Relaxed structures from a DFT study of In on Al's site at the perfect basal screw dislocation in AlN (P63mc)

They can include metastable forms and reference structures, such as a clean host or a free molecule. Learned potentials proposed many of the starting structures, and made any amorphous part.

The defect in the dipole's cell (Al287InN288, charge -2), relaxed in r2SCAN:
576
Lattice="16.2484 -14.9327 1.5532 16.1962 14.9327 -1.5536 0 0 12.4276" pbc="T T T"
Al 10.127 7.749 -0.594
Al 20.902 7.815 -0.492
N 20.905 9.704 -0.454
Al 11.926 10.235 -0.452
N 20.942 4.729 -0.374
Al 11.94 5.272 -0.38
N 11.924 7.166 -0.435
N 17.313 7.187 -0.362
Al 15.522 7.769 -0.356
N 15.52 9.664 -0.363
Al 17.315 10.258 -0.357
N 15.535 4.69 -0.272
Al 17.329 5.29 -0.28
N 17.312 12.154 -0.292
Al 15.518 12.742 -0.27
N 11.925 2.184 -0.155
Al 20.925 2.821 -0.216
N 17.315 2.203 -0.095
Al 15.532 2.792 -0.116
N 15.564 -0.294 0.13
Al 17.354 0.305 0.117
N 25.621 2.064 0.128
N 20.959 -0.308 0.22
Al 11.96 0.281 0.164
N 3.772 2.192 0.178
Al 29.046 2.795 0.155
N 17.359 -2.784 0.301
Al 15.569 -2.191 0.271
Al 22.737 0.342 0.281
N 11.976 -2.785 0.353
Al 20.966 -2.198 0.409
N 10.201 -0.317 0.354
Al 10.178 -2.209 0.501
Al 7.441 2.771 0.515
N 10.185 -5.229 0.586
Al 22.761 -4.685 0.637
N 22.752 -2.795 0.62
N 7.439 4.668 0.581
Al 25.485 5.385 0.556
N 26.38 -5.291 0.935
Al 6.541 -4.722 0.942
N 23.665 5.457 0.891
N 9.212 7.153 0.944
Al 23.644 7.533 0.862
N 6.518 -2.793 0.958
Al 9.223 5.256 0.956
Al 26.387 -2.21 1.061
N 20.012 7.202 1.093
Al 12.83 7.758 1.126
N 12.832 9.646 1.109
Al 20.009 10.266 1.118
N 28.18 -2.813 1.192
Al 4.731 -2.216 1.169
N 26.408 -0.35 1.219
N 9.175 2.175 1.24
In 23.661 2.936 1.237
N 12.845 4.679 1.2
Al 20.038 5.3 1.192
N 14.623 7.173 1.198
Al 18.221 7.774 1.182
N 18.212 9.672 1.189
Al 14.621 10.251 1.192
Al 6.48 0.304 1.303
N 18.233 4.703 1.277
Al 14.637 5.278 1.265
N 14.622 12.145 1.267
Al 18.215 12.741 1.27
N 4.717 -0.312 1.368
N 31.769 -0.294 1.425
Al 28.145 0.306 1.385
N 20.009 2.203 1.405
Al 12.838 2.785 1.384
Al 18.231 2.8 1.431
Al 1.109 0.3 1.453
N 14.624 2.195 1.452
N 14.652 -12.733 1.655
Al 18.239 -12.141 1.689
N 12.879 -0.301 1.732
N 18.254 -0.295 1.694
Al 14.659 0.295 1.665
Al 20.055 0.306 1.73
N 28.133 2.204 1.698
N 18.259 -10.242 1.832
Al 14.665 -9.65 1.835
N 14.67 -2.785 1.839
Al 18.265 -2.193 1.848
Al 4.681 2.792 1.773
Al 26.286 2.804 1.8
N 12.88 -10.236 1.887
Al 20.049 -9.652 1.925
N 14.671 -7.752 1.905
Al 18.257 -7.171 1.93
N 18.259 -5.28 1.925
Al 14.669 -4.681 1.913
N 20.042 -2.818 1.944
Al 12.877 -2.196 1.881
Al 9.22 0.254 1.898
N 6.435 2.161 1.935
N 20.052 -7.76 2.02
Al 12.871 -7.163 1.971
N 12.877 -5.266 1.987
Al 20.055 -4.699 1.999
N 23.696 -0.304 2.026
N 9.363 -7.645 2.116
N 9.237 -2.797 2.092
N 26.38 4.711 2.067
Al 6.505 5.255 2.124
Al 23.667 -7.186 2.242
N 23.672 -5.29 2.216
Al 9.234 -4.728 2.18
Al 23.671 -2.19 2.188
N 7.455 -5.323 2.458
Al 25.464 -4.697 2.473
Al 7.454 -2.22 2.498
Al 22.734 5.32 2.531
N 22.659 7.248 2.535
Al 10.128 7.748 2.513
N 25.451 -2.811 2.567
N 10.155 4.669 2.556
Al 20.905 7.793 2.648
N 3.807 -2.772 2.724
N 7.501 -0.312 2.71
Al 11.941 5.272 2.726
N 11.924 7.165 2.672
N 17.316 7.185 2.745
Al 15.525 7.767 2.75
N 15.521 9.662 2.745
N 20.91 9.692 2.655
Al 11.926 10.236 2.654
Al 29.073 -2.194 2.77
Al 25.423 0.276 2.772
Al 10.151 2.782 2.781
N 15.534 4.689 2.834
N 20.923 4.704 2.753
Al 17.331 5.287 2.823
Al 17.316 10.256 2.751
N 17.313 12.153 2.816
Al 15.52 12.741 2.836
N 29.084 -0.301 2.918
N 2.017 -0.294 2.98
Al 3.804 0.295 2.97
Al 30.858 0.3 2.995
N 11.926 2.183 2.952
N 17.312 2.201 3.008
Al 15.53 2.791 2.987
Al 20.86 2.791 2.983
N 22.438 1.977 3.149
N 17.339 -12.735 3.217
Al 15.547 -12.141 3.225
N 15.561 -0.296 3.237
Al 17.351 0.301 3.223
N 20.877 -0.39 3.336
Al 11.96 0.28 3.269
N 3.773 2.189 3.284
Al 29.041 2.794 3.255
N 15.567 -10.243 3.374
Al 17.356 -9.653 3.393
N 17.359 -2.788 3.408
Al 15.569 -2.193 3.378
N 20.957 -10.242 3.478
Al 11.966 -9.646 3.472
N 17.359 -7.759 3.474
N 11.984 -7.743 3.539
Al 15.565 -7.166 3.462
N 15.569 -5.271 3.468
Al 11.971 -4.683 3.55
Al 17.363 -4.682 3.47
N 11.974 -2.79 3.46
Al 20.932 -2.244 3.516
N 10.201 -0.32 3.455
Al 22.654 0.223 3.485
N 25.42 2.138 3.47
Al 20.961 -7.176 3.592
N 20.964 -5.282 3.578
Al 10.177 -2.213 3.597
Al 7.442 2.772 3.622
Al 10.184 -7.139 3.689
N 10.183 -5.242 3.732
Al 22.759 -4.684 3.746
N 22.74 -2.791 3.733
N 7.44 4.668 3.688
Al 25.433 5.269 3.669
N 22.753 -7.781 3.77
N 26.381 -5.293 4.042
Al 6.539 -4.722 4.017
Al 23.633 7.784 3.992
N 6.519 -2.794 4.061
N 23.658 4.69 4.096
Al 9.224 5.257 4.062
N 9.212 7.154 4.051
Al 26.387 -2.209 4.158
Al 23.638 2.759 4.211
N 19.995 7.195 4.217
Al 12.83 7.759 4.232
N 12.831 9.649 4.217
Al 20.015 10.257 4.225
N 28.18 -2.811 4.297
Al 4.732 -2.217 4.276
N 26.416 -0.339 4.308
N 9.177 2.174 4.346
N 12.845 4.68 4.306
Al 20.02 5.297 4.301
N 14.624 7.174 4.305
Al 18.213 7.773 4.295
N 18.215 9.671 4.298
Al 14.622 10.25 4.298
Al 6.481 0.306 4.405
N 18.217 4.703 4.391
Al 14.636 5.278 4.371
N 14.624 12.143 4.374
Al 18.218 12.738 4.376
N 4.718 -0.312 4.475
N 31.772 -0.295 4.529
Al 28.164 0.29 4.487
Al 12.838 2.785 4.49
Al 1.112 0.299 4.558
N 14.623 2.195 4.559
N 19.923 2.192 4.566
Al 18.184 2.803 4.559
N 14.648 -12.734 4.759
Al 18.24 -12.142 4.794
N 12.876 -0.302 4.839
N 18.228 -0.305 4.812
Al 14.657 0.294 4.772
Al 20.017 0.303 4.829
N 28.161 2.191 4.807
N 18.26 -10.243 4.938
Al 14.663 -9.652 4.943
N 14.668 -2.785 4.947
Al 4.683 2.794 4.878
N 12.878 -10.241 4.999
Al 20.05 -9.651 5.032
N 14.672 -7.755 5.016
Al 18.257 -7.17 5.037
N 18.258 -5.278 5.034
Al 14.669 -4.681 5.021
Al 12.873 -2.198 4.988
Al 18.255 -2.196 4.961
Al 9.221 0.254 5.001
N 6.436 2.163 5.04
Al 26.376 2.799 4.966
N 20.052 -7.759 5.128
Al 12.877 -7.163 5.08
N 12.88 -5.268 5.098
Al 20.054 -4.696 5.119
N 20.036 -2.812 5.08
N 23.714 -0.327 5.142
N 9.238 -7.746 5.247
N 9.24 -2.771 5.202
N 26.384 4.695 5.183
Al 6.506 5.256 5.23
Al 23.668 -7.183 5.349
N 23.673 -5.286 5.323
Al 9.25 -4.674 5.289
Al 23.676 -2.203 5.31
N 7.46 -5.242 5.578
Al 25.468 -4.695 5.58
Al 7.45 -2.208 5.599
Al 22.73 5.274 5.649
N 22.719 7.182 5.57
Al 10.128 7.75 5.62
N 25.46 -2.807 5.671
N 10.154 4.669 5.663
Al 20.929 7.769 5.741
N 3.811 -2.779 5.834
N 7.5 -0.306 5.815
Al 25.44 0.293 5.848
Al 11.94 5.273 5.832
N 11.923 7.166 5.778
N 20.93 9.674 5.759
Al 11.925 10.24 5.761
Al 29.077 -2.198 5.876
Al 10.15 2.783 5.888
N 15.529 4.69 5.944
N 20.926 4.707 5.855
Al 17.323 5.29 5.935
N 17.311 7.186 5.857
Al 15.521 7.768 5.859
N 15.522 9.663 5.852
Al 17.317 10.255 5.858
N 17.315 12.152 5.922
Al 15.523 12.74 5.942
N 29.092 -0.305 6.023
N 22.654 2.176 5.971
Al 20.907 2.795 6.034
N 2.021 -0.295 6.085
Al 3.805 0.3 6.075
Al 30.866 0.297 6.1
N 11.926 2.186 6.059
N 17.29 2.2 6.133
Al 15.516 2.793 6.102
N 17.342 -12.736 6.322
Al 15.551 -12.141 6.326
N 15.553 -0.297 6.348
Al 17.339 0.303 6.336
N 20.937 -0.309 6.436
Al 11.961 0.284 6.376
N 3.775 2.192 6.388
Al 29.067 2.798 6.361
N 15.57 -10.243 6.479
Al 17.358 -9.652 6.499
N 17.353 -2.786 6.522
Al 15.564 -2.193 6.487
Al 22.705 0.339 6.541
N 25.412 2.201 6.513
N 20.959 -10.24 6.584
Al 11.967 -9.645 6.574
N 17.361 -7.757 6.583
N 11.963 -7.745 6.636
Al 15.568 -7.164 6.568
N 15.57 -5.27 6.575
Al 17.362 -4.679 6.579
N 11.968 -2.793 6.567
Al 20.957 -2.199 6.623
N 10.201 -0.308 6.564
Al 20.963 -7.176 6.7
N 20.967 -5.283 6.688
Al 11.966 -4.688 6.654
Al 10.179 -2.195 6.709
Al 7.441 2.776 6.728
Al 10.158 -7.167 6.784
N 10.172 -5.263 6.824
N 22.744 -2.792 6.845
N 7.439 4.671 6.795
Al 25.449 5.281 6.785
N 22.754 -7.779 6.876
Al 22.76 -4.683 6.856
N 26.381 -5.29 7.148
Al 6.531 -4.668 7.141
Al 23.644 7.771 7.077
N 6.515 -2.767 7.173
N 23.674 4.706 7.195
Al 9.224 5.258 7.169
N 9.213 7.154 7.157
Al 26.387 -2.192 7.26
Al 23.68 2.802 7.33
N 20.012 7.194 7.314
Al 12.828 7.76 7.339
N 12.831 9.65 7.321
Al 20.019 10.252 7.329
N 28.178 -2.803 7.404
Al 4.725 -2.203 7.385
N 26.416 -0.31 7.396
N 12.842 4.682 7.414
Al 20.022 5.296 7.404
N 14.619 7.175 7.412
Al 18.221 7.773 7.399
N 18.219 9.671 7.404
Al 14.621 10.251 7.404
Al 6.48 0.312 7.512
N 9.176 2.18 7.455
N 18.223 4.702 7.495
Al 14.632 5.28 7.48
N 14.626 12.144 7.479
Al 18.217 12.739 7.484
N 4.715 -0.304 7.584
N 31.779 -0.296 7.634
Al 28.174 0.294 7.589
N 19.985 2.205 7.635
Al 12.833 2.788 7.6
Al 1.117 0.299 7.664
N 14.615 2.195 7.671
Al 18.214 2.8 7.651
N 14.661 -12.736 7.865
Al 18.244 -12.14 7.898
N 12.874 -0.302 7.947
N 18.248 -0.294 7.914
Al 14.653 0.295 7.882
Al 20.036 0.317 7.94
N 28.17 2.196 7.897
N 18.262 -10.242 8.044
Al 14.669 -9.648 8.047
Al 4.681 2.796 7.985
N 12.883 -10.236 8.1
Al 20.051 -9.65 8.138
N 14.668 -7.75 8.119
Al 18.262 -7.164 8.143
N 18.265 -5.27 8.14
Al 14.668 -4.68 8.126
N 14.666 -2.785 8.055
Al 12.872 -2.198 8.094
Al 18.261 -2.19 8.066
Al 9.223 0.265 8.11
N 6.434 2.167 8.147
Al 26.391 2.812 8.051
N 20.054 -7.759 8.234
Al 12.87 -7.161 8.18
N 12.878 -5.267 8.2
Al 20.061 -4.68 8.223
N 20.049 -2.787 8.178
N 23.714 -0.291 8.229
N 9.239 -2.771 8.305
N 26.395 4.704 8.289
Al 6.506 5.257 8.338
N 9.247 -7.744 8.357
N 23.676 -5.286 8.43
Al 9.251 -4.676 8.388
Al 23.674 -2.179 8.409
Al 23.669 -7.183 8.456
N 22.725 7.194 8.642
N 7.456 -5.251 8.667
Al 25.467 -4.687 8.683
Al 7.454 -2.191 8.711
Al 22.734 5.29 8.745
Al 10.127 7.752 8.726
N 25.458 -2.795 8.769
N 10.154 4.671 8.771
Al 20.931 7.773 8.85
N 3.811 -2.781 8.938
N 7.503 -0.295 8.923
Al 11.939 5.274 8.941
N 11.923 7.168 8.886
N 20.932 9.677 8.866
Al 11.928 10.238 8.868
Al 29.081 -2.195 8.983
Al 25.448 0.29 8.956
N 22.67 2.199 8.976
Al 10.15 2.786 8.998
N 15.53 4.69 9.048
N 20.93 4.723 8.96
Al 17.323 5.29 9.038
N 17.308 7.186 8.956
Al 15.52 7.769 8.963
N 15.521 9.664 8.958
Al 17.315 10.258 8.963
N 17.312 12.154 9.029
N 29.103 -0.303 9.122
Al 20.917 2.817 9.133
Al 15.518 12.742 9.051
N 2.019 -0.295 9.195
Al 3.802 0.305 9.184
Al 30.874 0.3 9.203
N 11.925 2.187 9.168
N 17.305 2.202 9.225
Al 15.524 2.792 9.203
N 17.351 -12.736 9.427
Al 15.566 -12.138 9.43
Al 17.35 0.306 9.441
N 15.561 -0.294 9.453
N 20.951 -0.295 9.543
Al 11.96 0.285 9.484
N 3.773 2.196 9.497
Al 29.093 2.807 9.451
N 15.575 -10.24 9.582
Al 17.362 -9.648 9.604
N 17.359 -2.781 9.626
Al 15.568 -2.191 9.593
N 25.417 2.202 9.56
N 20.958 -10.239 9.691
Al 11.977 -9.636 9.68
N 17.364 -7.754 9.686
N 11.968 -7.738 9.739
Al 15.57 -7.161 9.671
N 15.573 -5.266 9.679
Al 17.365 -4.676 9.685
N 11.97 -2.791 9.674
Al 20.965 -2.189 9.731
N 10.202 -0.308 9.67
Al 22.718 0.36 9.658
Al 20.962 -7.173 9.806
N 20.968 -5.279 9.791
Al 11.969 -4.685 9.759
Al 10.181 -2.193 9.814
Al 7.441 2.774 9.836
Al 10.166 -7.157 9.891
N 10.175 -5.255 9.921
N 22.748 -2.79 9.943
N 7.439 4.67 9.901
Al 25.455 5.297 9.896
N 22.754 -7.778 9.983
Al 22.761 -4.68 9.958
Al 6.532 -4.66 10.241
Al 23.649 7.819 10.151
N 26.382 -5.287 10.252
N 6.515 -2.761 10.273
N 23.672 4.718 10.281
Al 9.223 5.259 10.276
N 9.213 7.155 10.264
Al 26.396 -2.202 10.361
Al 23.683 2.808 10.396
N 19.989 7.2 10.408
Al 12.829 7.759 10.447
N 12.831 9.648 10.429
Al 20.013 10.265 10.432
N 28.186 -2.808 10.509
Al 4.724 -2.199 10.488
N 26.443 -0.33 10.474
N 12.844 4.681 10.521
Al 20.014 5.305 10.51
N 14.623 7.174 10.519
Al 18.209 7.777 10.499
N 18.214 9.675 10.507
Al 14.62 10.252 10.512
Al 6.48 0.311 10.624
N 9.174 2.176 10.562
N 18.219 4.705 10.599
Al 14.636 5.279 10.587
N 14.621 12.147 10.588
Al 18.215 12.741 10.591
N 4.715 -0.301 10.689
N 31.771 -0.293 10.747
Al 28.187 0.303 10.687
N 19.973 2.216 10.717
Al 12.838 2.787 10.707
Al 1.111 0.301 10.774
N 14.624 2.196 10.776
Al 18.21 2.806 10.751
N 14.679 -12.734 10.962
Al 18.241 -12.139 11.008
N 18.258 -0.291 11.018
Al 14.658 0.296 10.988
Al 20.049 0.329 11.049
N 28.218 2.202 10.97
N 12.877 -0.3 11.052
Al 4.68 2.795 11.094
Al 26.437 2.793 11.108
N 12.894 -10.229 11.198
N 18.26 -10.241 11.151
Al 20.05 -9.651 11.245
Al 14.676 -9.644 11.152
N 14.677 -7.748 11.222
N 18.265 -5.271 11.246
Al 14.672 -4.678 11.232
N 14.669 -2.783 11.16
Al 12.875 -2.196 11.201
Al 18.266 -2.188 11.172
Al 9.221 0.255 11.221
N 20.053 -7.76 11.339
Al 12.882 -7.157 11.283
Al 18.261 -7.165 11.25
N 12.882 -5.263 11.303
Al 20.061 -4.681 11.327
N 20.052 -2.789 11.279
N 23.756 -0.327 11.315
N 6.434 2.166 11.255
N 9.243 -2.759 11.406
N 26.402 4.703 11.381
Al 6.505 5.255 11.445
N 9.251 -7.727 11.457
N 23.677 -5.285 11.535
Al 9.259 -4.658 11.488
Al 23.688 -2.197 11.51
Al 23.669 -7.182 11.562
N 22.664 7.312 11.651
N 7.471 -5.22 11.754
Al 25.471 -4.691 11.791
Al 7.451 -2.207 11.825
Al 22.707 5.421 11.781
N 25.471 -2.803 11.878
N 22.616 2.108 11.913
N 10.155 4.669 11.877
N 3.809 -2.772 12.039
N 7.498 -0.305 12.033
Al 25.505 0.267 12.042
Al 29.072 -2.193 12.094
Al 10.15 2.783 12.103
N 29.079 -0.298 12.242
N 2.017 -0.293 12.302
Al 3.802 0.3 12.293
Al 30.857 0.301 12.318
N 17.343 -12.735 12.538
Al 15.552 -12.14 12.546
N 15.57 -10.241 12.693
Al 17.358 -9.651 12.713
N 20.957 -10.24 12.798
Al 11.981 -9.636 12.783
N 17.361 -7.757 12.793
N 11.988 -7.736 12.835
Al 15.567 -7.163 12.782
N 15.57 -5.268 12.787
Al 17.364 -4.678 12.791
Al 20.963 -7.179 12.911
N 20.969 -5.287 12.893
Al 11.976 -4.676 12.866
Al 10.197 -7.122 12.979
N 22.754 -7.781 13.089
